Calculated properties

Nb$_3$AuGa (space group No. 198)
functional: r²SCAN
average volume per atom: 17.1 Å³/atom

Ba$_6$Sb$_3$O (space group No. 36)
functional: r²SCAN+rVV10
average volume per atom: 43.7 Å³/atom

FeNiSb$_4$ (space group No. 10)
functional: r²SCAN
average volume per atom: 20.8 Å³/atom

Cs$_2$Tl$_2$ZnF$_6$ (space group No. 12)
functional: r²SCAN
average volume per atom: 23.3 Å³/atom